Simulation summary

DFT-r2SCAN gives an extra H atom in amorphous Ti60Ni40 (in one cell, at the highest saddle of the easiest endless path, with nearby atoms Ni 1.62, Ti 1.91, Ti 1.95, Ti 2.05 Å away) (remark: a learned potential made the glass; no mode is imaginary here, as the unstable one also moves the host) a lowest of the three local vibrational mode (LVM) frequencies of H in the frozen host of 238 cm⁻¹, a H vibrational frequency (host atoms fixed, middle of three modes) of 1274 cm⁻¹ and a highest of the three H vibrational frequencies with host atoms fixed of 1401 cm⁻¹.